SCAN predicts that a sheet of WMoSeTe3 (Pmn21) (1 layer) has an electron effective mass of 0.45 electron masses. WC gives monoclinic ScIn2AlN4 (No. 6) an electron effective mass of 0.22 electron masses. PBEsol predicts that monoclinic Cd2Zn6Se5STe2 (No. 8) has an electron effective mass of 0.08 electron masses. r2SCAN predicts that monoclinic NbNO (No. 12) has an electron effective mass of 1.08 electron masses.